## HF-mediated Ge–O cleavage of GeF3-OSiH3 in water (cluster model for the oxide of SiGe), 3 additional explicit H₂O, etchant at 1 mol L⁻¹, associative reaction path
ωB97M-V/SMD//B3LYP-D4 results
remark: this method missed its lab check
electronic energy of formation of the first intermediate (adduct) from the isolated reactants: -94.6 kJ/mol
electronic energy of transition state 2 with respect to the isolated reactants, Ge-O formation and H transfer: -81.3 kJ/mol